Within rev-vdW-DF2, the band of the N-Si stretch of SiH3 bonded to N (mixed with the Si-N stretch of NH bonded to two Si; one mode per cell) at the reacting site after the step N-H* + SiH3(NiPr2) → N-SiH3* + HNiPr2 on β-phase Si3N4 (0001) surface with areal densities of 6.0 NH2/nm² and 6.0 NH/nm² (cell area 1.5 nm²) (remark: the product may have lower forms) is found to have a mean bond length ⟨r⟩ of the stretching bonds of 1.720 angstrom. Co at the Y position (Co_Y) in Al3YN4 (space group Cm) (ordered structure, atoms exchanged with the bulk elements) was studied in rev-vdW-DF2 with HSE06 band edges (remark: not checked against measurements), where its formation energy (EF = Eg/2) equals 3.15 eV and its stable charge state q at midgap EF equals 0.00 e. Within r2SCAN+rVV10, a loss peak (mostly the O-H stretch of hydrogen-bonded OH bonded to Si; the lower in wavenumber of 2 such) in the infrared difference spectrum (after less before, reacting groups only, field normal to the surface, 20 cm-1 line width) of the step O-H* + O-Hf(C5H5)(NMe2)2* → (O)2Hf(C5H5)(NMe2)* + HNMe2 (earlier: HfCp(NMe2)3 binds at O-H and loses NMe2 as HNMe2) on amorphous SiO2 with 4.1 OH per nm² (1.5 nm² cell) (remark: not checked against measurements; one small patch, and a learned potential made the glass; the product may have lower forms) is found to have a loss of infrared intensity per cell, expressed as that of a single line of equal height of 400 km/mol. Cu(CF3C(O)CC(CF3)O)(hfac) adsorbed on Cu(111) (hfac: hexafluoroacetylacetonate) was studied in r2SCAN+rVV10//rev-vdW-DF2 (remark: the same calculation in rev-vdW-DF2 missed its lab check), where its energy of formation from Cu(s), H2O(g), CH4(g), HF(g) and H2(g) equals 20.27 eV. Within HSE06 ΔSCF, a Hf atom (bonded to 6 O at 1.92 to 2.20 Å; 5.3 Å from the defect's centre; 1.2 Å into the monoclinic HfO2 from the interface) at interstitial H (charge +1; 1.5 Å into the amorphous SiO2 from the interface) in a stack of m-phase HfO2(001) on an amorphous SiO2 layer (remark: atoms' shifts narrowly missed their lab check; one small model of the interface; the frozen core made Hf's shifts 21% too large in test molecules) is found to have a defect-induced shift in the Hf 4f binding energy of the same atom of 0.24 eV. Within binary-encounter-Bethe (BEB) theory on Hartree-Fock orbitals with an ωB97M-V threshold, gaseous BH2(NMe3) (name: dihydrido(trimethylamine)boron) (remark: not checked against measurements) is found to have a total ionization cross section at an incident electron energy of 50 eV of 13.0 Å², a total ionization cross section at an incident electron energy of 70 eV of 13.6 Å², a total ionization cross section at an incident electron energy of 100 eV of 13.1 Å², a total ionization cross section at an incident electron energy of 200 eV of 10.2 Å², a total ionization cross section at an incident electron energy of 500 eV of 5.95 Å² and a total ionization cross section at an incident electron energy of 1000 eV of 3.59 Å². the reaction Co(Me-amd)2(g) + Al(CH3)3(g) → CoAl(s) + 2 CH3CN(g) + 5/2 C2H4(g) + 2 HCN(g) + 9/2 H2(g) (Me-amd: N,N'-dimethylacetamidinate) was studied in ωB97M(2) with measured sublimation enthalpies and rev-vdW-DF2's formation energy of the solid (remark: the same calculation in ωB97M-V missed its lab check), where its enthalpy of reaction at 298 K equals 3.92 eV. Within ωB97X-D3(BJ), the oxidative addition Ru(tmm)(CO)2(g) + N2H4(g) → Ru(NH2)2(tmm)(CO)2(g) (tmm: trimethylenemethane) is found to have a Hirshfeld charge q_Ru in reactant 1 of 0.34 e, an interatomic distance of the second reactant's N–N bond involved in the reaction of 1.42 angstrom, a Mayer bond order of the reacting N–N bond in the second reactant of 1.08 and a q(N) (Hirshfeld, reacting atom of reactant 2) of -0.23 e. the product complex of the gas-phase ligand exchange Zn(CH3)2 + BH3 → ZnH(CH3) + BH2CH3 (singlet) was studied in ωB97X-D3(BJ), where its B–C distance (bond formed in the reaction) equals 1.60 angstrom and its Mayer bond order of the B–C bond formed in the reaction equals 1.16. polar o-HfO2 (Pca2_1) with a cation sublattice that is 6.25% W and 3.12% vacant, the vacancies compensating the W (at zero stress, single quasirandom Hf29W2O64 supercell without domain walls, tensor axes: 1 long axis, 3 along P (P = 0 in fluorite)) was studied in GGA-PBEsol (remark: not checked against measurements), where its 33 component of the piezoelectric strain tensor d equals -2.4 pm/V, its 31 component of the piezoelectric strain tensor d equals -4.8 pm/V, its 32 component of the piezoelectric strain tensor d equals -1.7 pm/V, its 15 component of the piezoelectric strain tensor d equals -3.4 pm/V, its 24 component of the piezoelectric strain tensor d equals 6.6 pm/V and its thin-film piezoelectric coefficient d33,f along c, substrate-clamped equals -4.30 pm/V. Within rev-vdW-DF2//r2SCAN+rVV10, the reaction HfCl4 → HfCl3* + Cl* at a full inhibitor layer of butanethiol (bound by BuSH → C4H9S* + H*; 2.5 per nm²), less one molecule per cell, on pristine TiC(100) (1.21 nm² supercell) (remark: not checked against measurements) is found to have a ΔETS (vs. separated reactants) of -1.53 eV, a barrier height measured from the adsorbed state of 1.16 eV, a transition-state destabilization by the inhibitor (positive if raised), inhibited minus uninhibited surface at their respective best sites of -0.59 eV and an E(adsorbed products) − E(separated reactants) of -1.58 eV. Within optB86b-vdW, a 3-layer stack of BN in Ab Bc Ca stacking (sites lettered from the bottom, anions in capitals) (remark: not checked against measurements) is found to have an atom-averaged electrostatic potential of layer 2 minus that of layer 1 (counting from the bottom) of 161.9 mV and an atom-averaged electrostatic potential of layer 3 minus that of layer 2 (counting from the bottom) of 119.0 mV. a free-standing (110) slab of tetragonal (P42/nmc) Hf0.5Zr0.5O2 with 6 cation layers (3.6 x 3.6 x 5.2 Å reference cell for hkl, interleaved Hf and Zr planes, top and bottom surfaces each with 4 H2O adsorbed per 26 Å² cell) was studied in one-shot HSE06 on r2SCAN+rVV10 orbitals and geometries (remark: the same calculation in r2SCAN+rVV10 missed its lab check), where its surface energy (mean of both faces, relative to the crystal and free H2O at 0 K) equals -0.78 J m-2 and its E_ads per H2O on the clean slab (negative if exothermic) equals -1.060 eV. Within r2SCAN+rVV10, the reaction Si-N + HF → Si-F + H-N of one molecule with one Si-N bond in silicon-rich amorphous SiN:H network in which H makes up 13% of the atoms (Si52N56H16 cell) (one representative bond, d(Si–N) = 1.75 Å, forming ∠Si–N–Si = 118° and 127°, attacked Si bound to 4 N, leaving N to 3 Si) (remark: this method missed its lab check on reaction energies; the glass is a bond-switching model; the attacked bond doesn't fully break) is found to have a ΔrE relative to the infinitely separated molecule and glass, negative if exoergic of 0.63 eV. Within RPBE//r2SCAN+rVV10, the reaction Si (adatom) + As (top layer) → Si (top layer) + As (adatom) (incorporation of an adatom) on clean Si(001)-(2×1) capped with a single atomic layer of As (2.36 nm² surface cell) (remark: not checked against measurements) is found to have an incorporation energy (negative if favorable) of -0.06 eV. Ga substituting for Co at the basal ⟨a⟩ edge dislocation in Co (space group P63/mmc) (slip vector 1/3⟨11-20⟩, slip plane (0001), line sense along ⟨1-100⟩, linear defect density 1 per 8.7 Å) was studied in RPBE (remark: the same calculation in r2SCAN missed its lab check in other metals), where its segregation energy to the dislocation, sign chosen so that positive means attraction equals 0.20 eV. Within r²SCAN, V_O in low-density a-InGaZnO4 (5.24 g/cm³) (168-atom supercell, sample 3) (remark: a learned potential made the glass; not checked against measurements; the RPA puts such levels lower in energy; corrected for the glass's own relaxation) is found to have an energy of the conduction band minimum relative to the (+2/0) transition level, between each charge state's most favourable site of -0.34 eV. Within transition-state theory on optB88-vdW//r2SCAN+rVV10, the reaction O-H* + AlMe2(OiPr) → O-AlMe2* + iPrOH (AlMe2(OiPr) = isopropoxodimethylaluminium) on amorphous HfO2 with 6.7 OH per nm² (1.19 nm² cell, gas at 10 Pa) (remark: r2SCAN+rVV10 missed its lab check on sticking probabilities; one patch of a glass that a learned potential made) is found to have a log10 of the fraction of impinging molecules that react at 250 °C of 0.0. The band of the bend of OH bonded to two Al (one mode per cell) at the reacting site after the step O-HfCl3* + H2O → O-HfCl2(OH)* + HCl (earlier: HfCl4 binds at O-H and loses Cl as HCl) on hydroxylated α-Al2O3(0001), with 15.3 bridging OH per nm² (1.4 nm² cell) was studied in r2SCAN+rVV10 (remark: not checked against measurements; the product may have lower forms), where its infrared intensity per cell for polarization perpendicular to the surface equals 15 km/mol. The reaction Si2H6(g) → SiH3* + SiH3* (dissociative adsorption) at the two atoms of one dimer (bare Si and bare Si) on H-precovered Si(001)-(2×1), reaction site excepted, with one Sn atom in the subsurface directly under the site (2.36 nm² surface cell) was studied in rev-vdW-DF2//r2SCAN+rVV10 (remark: not checked against measurements), where its ΔE_ads before reaction (negative if bound) equals -0.45 eV and its reaction energy relative to the separated reactants equals -2.41 eV. SiO on the (110) surface of tungsten was studied in detailed balance with unit sticking on optB88-vdW//rev-vdW-DF2 (remark: the same calculation in rev-vdW-DF2 missed its lab check on binding energies), where its lg(k_des/s⁻¹) at T = 200 °C equals -18.0, its lg(k_des/s⁻¹) at T = 300 °C equals -12.0 and its lg(k_des/s⁻¹) at T = 400 °C equals -7.8. Within ωB97M-V//ωB97X-D3(BJ), the gas-phase dissociation CF3OCF=CF2⁻ → CF2OCFCF2 + F⁻ (parent molecule: perfluoro(methyl vinyl ether)) (remark: not checked against measurements) is found to have a dissociation energy (T = 0 K) of 2.47 eV. Within ωB97X-D3(BJ), gaseous B(allyl)Me2⁺ (doublet, cation of: (allyl)dimethylborane) is found to have a B partial atomic charge (Hirshfeld) of 0.28 e, a sum of Hirshfeld atomic charges over the allyl ligand of 0.60 e, a Hirshfeld charge per methyl ligand of 0.06 e, a spin population (Hirshfeld) of the boron atom of 0.11, a Hirshfeld spin population on the allyl ligand of 0.83 and a Hirshfeld spin population ρ_spin of each coordinated methyl group of 0.04. Within r2SCAN+rVV10 with HSE06 band edges, Pt at the W position (Pt_W) in 2H-WSe2 (space group P63/mmc) is found to have a highest thermodynamically stable charge state of 1 e. A Si atom (bonded to 4 N at 1.71 to 1.82 Å; 5.6 Å into the amorphous Si3N4 from the interface) in a stack of a-Al2O3-coated a-Si3N4 was studied in PBEsol ΔSCF on HSE06 geometries (remark: atoms' shifts narrowly missed their lab check; one small model of the interface; the frozen core made Si's shifts 12% too large in test molecules), where its ΔBE(Si 2p) vs. the amorphous Si3N4 interior mean equals 0.05 eV, its Si 2p XPS shift (initial-state part, referenced to the average peak position inside the amorphous Si3N4 film) equals 0.07 eV and its final-state term of ΔEB(Si 2p) relative to the mean line inside the a-Si3N4 equals -0.02 eV. Within r2SCAN + T-matrix and Boltzmann transport, Ba on Si's site in 3C-SiC (space group F-43m) (charge +2, 4 unpaired electrons, no free-carrier scattering) (remark: this method missed its lab check on dopants that give free carriers; the defect's scattering is probably a little low; leaves out scattering by the defect's spin or reorientation; may not be converged in the phonon mesh) is found to have a critical defect concentration for a 10% drop in κL at room temperature of 2.5e+18 cm⁻³ and a critical defect concentration for a 50% drop in κL at room temperature of 4.2e+19 cm⁻³. Within r2SCAN+rVV10, one NH3 molecule in a-SiBCN containing 8 at.% H (Si28B24N54C8H10 cell) (most favorable site in one cell, center to nearest glass atom 2.45 Å before insertion, shortest contact after insertion 1.75 Å for H–N, no thermal motion) (remark: the glass is a bond-switching model; for the intact gas, which may also react with the glass) is found to have a harmonic wavenumber ν̃ of the 7th highest guest mode in a rigid glass matrix of 1000 cm⁻¹, a harmonic wavenumber ν̃ of the 8th highest guest mode in a rigid glass matrix of 880 cm⁻¹, a harmonic wavenumber ν̃ of the 9th highest guest mode in a rigid glass matrix of 510 cm⁻¹, a harmonic wavenumber ν̃ of the 10th highest guest mode in a rigid glass matrix of 420 cm⁻¹, a harmonic wavenumber ν̃ of the 11th highest guest mode in a rigid glass matrix of 320 cm⁻¹ and a harmonic wavenumber ν̃ of the 12th highest guest mode in a rigid glass matrix of 220 cm⁻¹. Within PBEsol with a finer k-mesh on r2SCAN+rVV10 geometries, a Pca2_1 Hf0.5Zr0.5O2(111) ferroelectric capacitor with Ir(111) electrodes under short-circuit boundary conditions (single-domain ordered-alloy film of 6 cation layers, abrupt interfaces, fcc-Ir coherently strained to the film, cubic fluorite as the polarization reference) (remark: the same calculation in r2SCAN+rVV10 missed its lab check; includes any change in the interface's bonding) is found to have a change in electron Schottky barrier height on polarization reversal (P away from minus toward the electrode) of -0.13 eV. Within r2SCAN with semicore states, an O atom (bonded to 1 In and 3 Zn at 1.93 to 2.09 Å) in amorphous oxide of In and Zn in the atomic ratio 1:3 (undefected host, quenched structure no. 1) (remark: such values missed their lab check; a learned potential made the glass) is found to have a ¹⁷O QCC (C_Q) of -2.16 MHz. An O atom (bonded to 1 In, 1 Ga and 1 Zn; 3.44 Å from the defect) at interstitial H (charge -1; as H on metal; nearest metals Ga at 1.6 Å, In at 2.4 Å, Zn at 2.9 Å, Ga at 2.9 Å and Ga at 3.0 Å) in amorphous indium gallium zinc oxide with an atomic ratio of In:Ga:Zn = 1:3:6 was studied in r²SCAN (remark: such values missed their lab check; a learned potential made the glass; usually not the lowest form at this charge), where its ¹⁷O QCC (C_Q) equals 5.87 MHz and its EFG asymmetry parameter η equals 0.39. V_N defect in the interface region of SiO2 on GaN(1-100) (4.4 Å into the GaN from interface 2, site bonded to 4 Ga) was studied in HSE (remark: one site in one model; a metastable level; this method missed its lab check), where its optical (vertical) defect level for charge +2 → +1, referenced to the valence band edge of GaN equals 1.29 eV, its E_rel (q: +2 → +1, after the vertical transition) equals 0.96 eV, its optical (vertical) defect level for charge +1 → +2, referenced to the valence band edge of GaN equals -0.38 eV, its E_rel (q: +1 → +2, after the vertical transition) equals 0.71 eV and its total mass-weighted displacement, +2/+1 equals 3.8 amu^½ Å. CH3CH(CH3)NCHCNCH(CH3)CH3 adsorbed on Si-terminated CoSi2(111) was studied in rev-vdW-DF2, where its Bader charge on the adsorbate (net) equals -1.11 e, its adsorption-induced work function shift Δφ for a surface area of 1.49 nm² per adsorbate equals -1.19 eV and its highest harmonic vibrational frequency of the adsorbate equals 3042 cm⁻¹.